| formula | symmetry | method | result |
|---|---|---|---|
| diamond cubic elemental tin | - | PW91 | near-Fermi-level density of states (DOS, window half-width ≈ 0.2 eV) 0.065 states/eV per atom |
| Sc2GaN3 | P-3m1, no. 164 | DFT-PBEsol | lattice parameter a 3.128 Å; c-axis length 7.503 Å; theoretical density 5.267 g/cm^3; average nearest-neighbor distance ⟨d_NN⟩ 2.185 Å |